| formula | symmetry | theory | calculated band gap with spin-orbit coupling [eV] |
|---|---|---|---|
| ordered Hg0.2Cd0.8O | C2/m, No. 12 | DFT-r2SCAN | 0.00 |
| ordered Hg0.25Cd0.75O | Pmn21, No. 31 | DFT-r2SCAN | 0.00 |
| gadolinium iridate | Fd-3m, No. 227 | DFT-r2SCAN | 0.00 |
| S6Sb3Te | P21/m, No. 11 | r²SCAN+rVV10 | 0.00 |
| HgSnAs2 | I-42d | r²SCAN+rVV10 | 0.00 |
| Bi2NiTi6 | P-62m, No. 189 | DFT-r2SCAN | 0.00 |
| S2Sc3Te2 | C2/m, No. 12 | DFT-r2SCAN | 0.00 |
| BiCu3Se4 | I-42m, No. 121 | DFT-r2SCAN | 0.00 |